Simulation summary

Task: estimate the r2SCAN-D4//PBE0-D3(BJ) result for the gas-phase reaction CH2NH → CHNH + H (remark: not checked against measurements).
Answer: ΔH_r(T = 298 K) 381.4 kJ/mol

Q: What does r2SCAN-D4//ωB97X-D3(BJ) give for the gas-phase ligand exchange WOF4 + Si2H6 → WH(O)F3 + SiH3SiH2F (remark: not checked against measurements)?
A: The ΔH_r(T = 298 K) is 29.8 kJ/mol.

Task: estimate the CCSD(T)//PBE0-D3(BJ) result for the gas-phase reaction NiHBr → Ni + HBr (remark: not checked against measurements; a ground state's spin is unsure).
Answer: 298 K reaction enthalpy 183.9 kJ/mol

Task: estimate the r2SCAN-D4//PBE0-D3(BJ) result for the gas-phase reaction Al(NMe2)3 → AlH(NMe2)2 + MeN=CH2 (remark: not checked against measurements).
Answer: 298 K reaction enthalpy 172.1 kJ/mol